| Crystal | Symmetry | System | Method | Remark | Result |
|---|---|---|---|---|---|
| ZrTaSnSe₆ | #156 | under uniaxial strain of +1% in the [112̄0] direction | rev-vdW-DF2 | - | electronic DOS in a window of about ±0.2 eV centered on the Fermi energy 0.309 states/eV per atom; E_strain 0.755 meV atom⁻¹; uniaxial stress (tension positive) 1.002 GPa |
| PbTiTe₃ | #38 | - | rev-vdW-DF2 | doubtful | electronic DOS in a window of about ±0.2 eV centered on the Fermi energy 0.496 states/eV per atom |
| HfTi₃Si₄ | #47 | +4.5% (010) biaxial strain, out-of-plane dimension fixed | GGA-PBEsol | doubtful: the k-mesh, or the interpolation on it, may be too coarse | electronic DOS in a window of about ±0.2 eV centered on the Fermi energy 0.583 states/eV per atom |
| KCu₄Se₃ | #123 | under uniaxial strain of +2.4% in the [100] direction | r²SCAN+D3(BJ) | - | electronic DOS in a window of about ±0.2 eV centered on the Fermi energy 0.430 states/eV per atom |
| Ti₂Ga₆C | #225 | - | r²SCAN+SOC | - | electronic DOS in a window of about ±0.2 eV centered on the Fermi energy 0.783 states/eV per atom |
| CoAg₂Cu | #160 | - | TPSS | - | electronic DOS in a window of about ±0.2 eV centered on the Fermi energy 0.610 states/eV per atom; mean magnitude of the group velocity on the Fermi surface 4.707 10⁵ m/s; degree of spin polarisation around EF -52.05 %; largest local spin magnetic moment μ_spin 1.820 Bohr magnetons |
| Al₃Zn | #221 | - | GGA-PBEsol | - | electronic DOS in a window of about ±0.2 eV centered on the Fermi energy 0.364 states/eV per atom; mean magnitude of the group velocity on the Fermi surface 14.45 10⁵ m/s |
| Sr₂MnVO₆ | #123 | - | GGA-PBEsol | - | electronic DOS in a window of about ±0.2 eV centered on the Fermi energy 0.205 states/eV per atom; degree of spin polarisation around EF -25.13 %; largest local spin magnetic moment μ_spin 2.687 Bohr magnetons |
| Ba₂Mn₃As₂O₂ | #119 | -3% axial strain along [110] at fixed cross-section | revPBE | - | electronic DOS in a window of about ±0.2 eV centered on the Fermi energy 0.366 states/eV per atom; largest local spin magnetic moment μ_spin 3.938 Bohr magnetons |
| Pt₆GaPb | #123 | +1.5% (100) biaxial strain, out-of-plane dimension fixed | WC | - | electronic DOS in a window of about ±0.2 eV centered on the Fermi energy 0.530 states/eV per atom |
| PtOTe | P3m1 | - | LDA | doubtful | electronic DOS in a window of about ±0.2 eV centered on the Fermi energy 0.093 states/eV per atom |
| Hf₂CS₂ | #139 | - | optB88-vdW | - | electronic DOS in a window of about ±0.2 eV centered on the Fermi energy 0.092 states/eV per atom |
| rock-salt HfC | Fm-3m | +0.5% uniaxial strain along [001] | AM05 | - | electronic DOS in a window of about ±0.2 eV centered on the Fermi energy 0.144 states/eV per atom; E_strain 0.486 meV atom⁻¹; uniaxial stress (tension positive) 2.521 GPa |
| Hf₅CN₄ | #166 | +1.5% axial strain along [11̄00] at fixed cross-section | GGA-PBE | - | electronic DOS in a window of about ±0.2 eV centered on the Fermi energy 0.304 states/eV per atom; E_strain 3.609 meV atom⁻¹; uniaxial stress (tension positive) 6.577 GPa |
| GeSi₃C₃Sn | #8 | -0.5% (100) biaxial strain | r²SCAN | - | electronic DOS in a window of about ±0.2 eV centered on the Fermi energy 0.080 states/eV per atom; E_strain 0.874 meV atom⁻¹; average in-plane stress (tensile positive) -1.911 GPa |
| rutile WO2 | P42/mnm | - | GGA-PBEsol | - | electronic DOS in a window of about ±0.2 eV centered on the Fermi energy 0.318 states/eV per atom |
| HfMoN₂ | #187 | - | r²SCAN | - | electronic DOS in a window of about ±0.2 eV centered on the Fermi energy 0.581 states/eV per atom; mean magnitude of the group velocity on the Fermi surface 2.874 10⁵ m/s |
| TiO | Pm-3m | - | GGA-PBE | - | electronic DOS in a window of about ±0.2 eV centered on the Fermi energy 0.865 states/eV per atom; Voigt–Reuss–Hill shear modulus 49.65 GPa; polycrystalline Young's modulus (Hill) 137.9 GPa; single-crystal elastic constant C11 282.3 GPa; single-crystal elastic constant C12 170.1 GPa; single-crystal elastic constant C44 45.76 GPa |
| fcc Sb | - | - | LDA | - | electronic DOS in a window of about ±0.2 eV centered on the Fermi energy 0.682 states/eV per atom; mean magnitude of the group velocity on the Fermi surface 14.09 10⁵ m/s |
| FeVS₂Te₂ | - | 2D sheet | MS2 | - | electronic DOS in a window of about ±0.2 eV centered on the Fermi energy 0.231 states/eV per atom; degree of spin polarisation around EF 22.52 %; largest local spin magnetic moment μ_spin 0.575 Bohr magnetons |
| In | #221 | - | LDA | - | electronic DOS in a window of about ±0.2 eV centered on the Fermi energy 0.513 states/eV per atom; mean magnitude of the group velocity on the Fermi surface 14.02 10⁵ m/s; single-crystal elastic constant C11 98.99 GPa; single-crystal elastic constant C12 18.92 GPa; single-crystal elastic constant C44 -4.36 GPa |
| In₄GaAsSb₄ | #166 | at 0.5 GPa | r²SCAN | - | electronic DOS in a window of about ±0.2 eV centered on the Fermi energy 0.579 states/eV per atom |
| Pt₃SSe₅ | #156 | +3% (0001) biaxial strain | PBE+D3(BJ) | - | electronic DOS in a window of about ±0.2 eV centered on the Fermi energy 0.225 states/eV per atom; E_strain 19.81 meV atom⁻¹; average in-plane stress (tensile positive) 5.573 GPa |
| Hf2Zr2CN2 | R3m | -0.75% biaxial strain in the (0001) plane | GGA-PBEsol | - | electronic DOS in a window of about ±0.2 eV centered on the Fermi energy 0.386 states/eV per atom; E_strain 2.057 meV atom⁻¹; average in-plane stress (tensile positive) -3.283 GPa |